{"formula": "rutile SnO2", "case": "H in an interstitial position complexed with Sn-site Zn, charge 0, spin 1/2, about C1 symmetry, nucleus: Sn with 6 O at 2.01 to 2.15 Å, 2.15 Å from the atom with the most spin", "xc": "hybrid DFT (HSE06)", "remark": "the isotropic part lacks core polarization", "isotropic ¹¹⁹Sn hyperfine coupling a [MHz]": 142, "axial ¹¹⁹Sn hyperfine coupling b (A∥ = a + 2b) [MHz]": 5.64}
{"formula": "m-HfO2", "case": "Hf-site Sn complexed with O-site N, charge +2, spin 1/2, on the O site with 3 Hf at a mean 2.08 Å, about C1 symmetry, nucleus: Sn with 6 O at 2.01 to 2.21 Å, part of the defect, 3.15 Å from the atom with the most spin", "xc": "DD-PBE0 on HSE06 geometries", "remark": "the isotropic part lacks core polarization", "isotropic ¹¹⁹Sn hyperfine coupling a [MHz]": -0.73, "axial ¹¹⁹Sn hyperfine coupling b (A∥ = a + 2b) [MHz]": -0.86}